How well do first-principles methods describe hexagonal Y2Fe17 (P63/mmc)?

Net moment
- calculated, DFT (r2SCAN): 2.259 μB/atom
- expt.: 1.85 μB (saturation moment per atom, Th2Ni17 type, 4.2 K)

Density
- calculated, DFT (r2SCAN): 7.16 g/cm³
- expt.: 7.266 g/cm³ (Th2Ni17 type, X-ray density)
- expt.: 7.267 g/cm³ (Th2Ni17 type, X-ray density)